formula; symmetry; theory; result
hexagonal La₅Ir₁₉P₁₂; #189; DFT (r2SCAN); "states at Fermi level with spin-orbit coupling 0.41 per eV per atom; cohesive energy with spin-orbit coupling 5.86 eV/atom"
rhombohedral ScTa₂Co₉; #166; DFT (r2SCAN); "states at Fermi level with spin-orbit coupling 1.06 per eV per atom; cohesive energy with spin-orbit coupling 5.15 eV/atom"
monoclinic Rh₂PtSn₄; #12; DFT (r2SCAN); states at Fermi level with spin-orbit coupling 0.33 per eV per atom
tetragonal CaHfZn₂; #123; DFT (r2SCAN); "states at Fermi level with spin-orbit coupling 0.38 per eV per atom; cohesive energy with spin-orbit coupling 2.96 eV/atom"
orthorhombic Pd₃Au₄Zn₄; #71; DFT (r2SCAN); states at Fermi level with spin-orbit coupling 0.27 per eV per atom
orthorhombic Pd₃Au₃In₂; #47; DFT (r2SCAN); states at Fermi level with spin-orbit coupling 0.34 per eV per atom
tetragonal Ag₂AuGeTe₄; #121; r2SCAN+rVV10; states at Fermi level with spin-orbit coupling 0.47 per eV per atom
orthorhombic Ta₂NbWCo₂; #42; DFT (r2SCAN); "states at Fermi level with spin-orbit coupling 0.75 per eV per atom; cohesive energy with spin-orbit coupling 6.46 eV/atom"
Pd7BiP2; I4/mmm; DFT (r2SCAN); states at Fermi level with spin-orbit coupling 0.50 per eV per atom
monoclinic Ca₂C₂At; #15; DFT (r2SCAN); states at Fermi level with spin-orbit coupling 0.55 per eV per atom
orthorhombic Mn₂Pd₅Sn; #55; DFT (r2SCAN); states at Fermi level with spin-orbit coupling 0.20 per eV per atom
hexagonal YIr₂Al₃; #191; DFT (r2SCAN); "states at Fermi level with spin-orbit coupling 0.40 per eV per atom; cohesive energy with spin-orbit coupling 5.50 eV/atom"